crystal  case  method  remark  log10[k(250 °C)/s⁻¹] for the adsorbed precursor state reacting
OH-terminated amorphous HfO₂ (6.7 OH nm⁻²)  reaction ZnEt2 → ZnEt* + Et* (ZnEt2 = diethylzinc), 1.19 nm² slab cell, gas phase at 10 Pa  transition-state theory on optB88-vdW//r²SCAN+rVV10  r2SCAN+rVV10 missed its lab check on sticking probabilities; one patch of a glass that a learned potential made; with estimated vibrations  5.4